DFT results

Formula, Space group, Functional, Result
CaInF5, "C2/c, #15", r2SCAN, mean Bader basin volume (Ca) 12.0 Å³; mean Bader basin volume (In) 11.3 Å³; mean Bader basin volume (F) 17.3 Å³
Sc2Pd2Ge3, "Cmcm, #63", r2SCAN, mean Bader basin volume (Sc) 12.0 Å³; mean Bader basin volume (Pd) 18.8 Å³; mean Bader basin volume (Ge) 20.4 Å³
TlNbOBr4, "C2, #5", r2SCAN+rVV10, mean Bader basin volume (Tl) 28.8 Å³; mean Bader basin volume (Nb) 11.2 Å³; mean Bader basin volume (O) 14.7 Å³; mean Bader basin volume (Br) 33.6 Å³
HfPd9Zn2, "P4/mmm, #123", r2SCAN, mean Bader basin volume (Hf) 12.1 Å³; mean Bader basin volume (Pd) 16.1 Å³; mean Bader basin volume (Zn) 11.5 Å³
C14 ScFe2, P63/mmc, r2SCAN, mean Bader basin volume (Sc) 11.2 Å³; mean Bader basin volume (Fe) 16.3 Å³
Ca7In3O2, Cmmm, r2SCAN, mean Bader basin volume (Ca) 15.1 Å³; mean Bader basin volume (In) 48.0 Å³; mean Bader basin volume (O) 16.6 Å³
ThTa2O7, "C2/m, #12", r2SCAN, mean Bader basin volume (Th) 16.9 Å³; mean Bader basin volume (Ta) 9.0 Å³; mean Bader basin volume (O) 12.9 Å³
Ti6Sb2S, "P-62m, #189", r2SCAN, mean Bader basin volume (Ti) 12.7 Å³; mean Bader basin volume (Sb) 29.1 Å³; mean Bader basin volume (S) 19.3 Å³
SrYRh4, F-43m, r2SCAN, mean Bader basin volume (Sr) 15.9 Å³; mean Bader basin volume (Y) 15.1 Å³; mean Bader basin volume (Rh) 19.5 Å³
Y8RhPd2, "C2/m, #12", r2SCAN, mean Bader basin volume (Y) 21.0 Å³; mean Bader basin volume (Rh) 43.2 Å³; mean Bader basin volume (Pd) 38.7 Å³
TlCeMo2O8, "P-3m1, #164", r2SCAN+U, mean Bader basin volume (Tl) 29.8 Å³; mean Bader basin volume (Ce) 19.0 Å³; mean Bader basin volume (Mo) 11.4 Å³; mean Bader basin volume (O) 19.8 Å³
Fr2ZrAg2Po4, "C222, #21", r2SCAN+rVV10, mean Bader basin volume (Fr) 43.9 Å³; mean Bader basin volume (Zr) 18.0 Å³; mean Bader basin volume (Ag) 26.0 Å³; mean Bader basin volume (Po) 48.6 Å³
CuFeCrO4, "P4122, #91", r2SCAN+U, mean Bader basin volume (Cu) 8.6 Å³; mean Bader basin volume (Fe) 9.6 Å³; mean Bader basin volume (Cr) 7.5 Å³; mean Bader basin volume (O) 11.7 Å³
La3Au4In2, "C2/m, #12", r2SCAN, mean Bader basin volume (La) 22.7 Å³; mean Bader basin volume (Au) 28.0 Å³; mean Bader basin volume (In) 23.3 Å³
GdAlO3 (gadolinium aluminate), "R-3c, #167", r2SCAN, mean Bader basin volume (Gd) 13.6 Å³; mean Bader basin volume (Al) 3.0 Å³; mean Bader basin volume (O) 11.6 Å³
Sc3N2S, P63/mmc, r2SCAN, mean Bader basin volume (Sc) 9.4 Å³; mean Bader basin volume (N) 14.9 Å³; mean Bader basin volume (S) 21.9 Å³
Cd(PF6)Cl, P1, r2SCAN+rVV10, mean Bader basin volume (Cd) 16.0 Å³; mean Bader basin volume (P) 2.2 Å³; mean Bader basin volume (Cl) 28.4 Å³; mean Bader basin volume (F) 13.2 Å³
Cs3Nb2I9, "P63/mmc, #194", r2SCAN+rVV10, mean Bader basin volume (Cs) 39.3 Å³; mean Bader basin volume (Nb) 15.6 Å³; mean Bader basin volume (I) 46.7 Å³
12R-PbI2, R-3m, r2SCAN+rVV10, mean Bader basin volume (Pb) 26.8 Å³; mean Bader basin volume (I) 49.7 Å³
Mg8Ir2In, "Cm, #8", r2SCAN, mean Bader basin volume (Mg) 7.3 Å³; mean Bader basin volume (Ir) 52.7 Å³; mean Bader basin volume (In) 49.1 Å³
WNi2Zn, "P4/mmm, #123", r2SCAN, mean Bader basin volume (W) 14.2 Å³; mean Bader basin volume (Ni) 11.8 Å³; mean Bader basin volume (Zn) 11.3 Å³
Rb2CuClF3, Aea2, r2SCAN+U, mean Bader basin volume (Rb) 25.8 Å³; mean Bader basin volume (Cu) 9.9 Å³; mean Bader basin volume (Cl) 31.2 Å³; mean Bader basin volume (F) 15.7 Å³
Ti4TaB6, Cmmm, r2SCAN, mean Bader basin volume (Ti) 9.7 Å³; mean Bader basin volume (Ta) 11.4 Å³; mean Bader basin volume (B) 10.2 Å³
CaY2Ag3, "P-3m1, #164", r2SCAN, mean Bader basin volume (Ca) 14.3 Å³; mean Bader basin volume (Y) 17.6 Å³; mean Bader basin volume (Ag) 31.6 Å³
RbMnHP3O10, "C2, #5", r2SCAN+U, mean Bader basin volume (Rb) 28.3 Å³; mean Bader basin volume (Mn) 7.8 Å³; mean Bader basin volume (H) 1.2 Å³; mean Bader basin volume (P) 2.9 Å³; mean Bader basin volume (O) 16.7 Å³
K3RaBr4, P63/mmc, r2SCAN+rVV10, mean Bader basin volume (K) 21.8 Å³; mean Bader basin volume (Ra) 42.5 Å³; mean Bader basin volume (Br) 46.0 Å³
LaCu11Ga, C2/m, r2SCAN, mean Bader basin volume (La) 19.9 Å³; mean Bader basin volume (Cu) 13.0 Å³; mean Bader basin volume (Ga) 13.6 Å³
Ni13Cu3, "Amm2, #38", r2SCAN, mean Bader basin volume (Ni) 10.7 Å³; mean Bader basin volume (Cu) 10.6 Å³
IrBrCl6, C2/c, r2SCAN+rVV10, mean Bader basin volume (Ir) 13.5 Å³; mean Bader basin volume (Br) 29.6 Å³; mean Bader basin volume (Cl) 26.8 Å³
CsNa2Sn2Cl7, "Imm2, #44", r2SCAN+rVV10, mean Bader basin volume (Cs) 41.7 Å³; mean Bader basin volume (Na) 9.3 Å³; mean Bader basin volume (Sn) 21.8 Å³; mean Bader basin volume (Cl) 34.2 Å³
LaRh5SbP2, "P4/mmm, #123", r2SCAN, mean Bader basin volume (La) 21.9 Å³; mean Bader basin volume (Rh) 18.9 Å³; mean Bader basin volume (Sb) 18.1 Å³; mean Bader basin volume (P) 15.3 Å³
Mg14SiBi, "P-6m2, #187", r2SCAN, mean Bader basin volume (Mg) 12.6 Å³; mean Bader basin volume (Si) 48.6 Å³; mean Bader basin volume (Bi) 52.0 Å³